When In9Ga3Se6TeS5 in P31m is calculated with r2SCAN+D4 (remark: doubtful: it includes the strain energy of another functional's geometry), the In3GaSe2S2–In3GaSe2Te2 mixing energy (P3m1 endmembers as reference) is -0.789 meV/atom.